DFT results

Q: What does DFT (r2SCAN) give for a neutral S vacancy in Cd3ZnS4 (cadmium zinc sulfide) [P-43m] (S-rich limit)?
A: The formation energy is 2.76 eV.